First-principles data

| compound | space group | method | density-of-states mass of the holes in HSE06 [mₑ] |
|---|---|---|---|
| Ca5As4P4 | C2/m | HSE06 with spin-orbit coupling where it matters, at 300 K | 1.32 |